According to hybrid DFT (HSE06), Sn substituting for Al in Ag7Al (Fm-3m) (1 in 4) has an energy of substitution of 0.11 eV. At the DFT (PBEsol) level, Ti4VFe5 (P4/mmm, tetragonal) shows a lowest optical phonon frequency at Γ (imaginary shown as negative) of 75.34 1/cm.